{"formula": "individual Al ad-atom on Al(111) whose topmost layer has one in four atoms replaced by Ga", "xc": "r²SCAN+rVV10", "remark": "the added element's arrangement is assumed", "nearest-neighbor Ga distance at the lowest-energy site [Å]": 2.54, "z_ad − z_top(clean) at the lowest-energy site [Å]": 1.81, "absolute value of the Hirshfeld-projected spin moment on the adatom, most stable site [μ_B]": 0.00}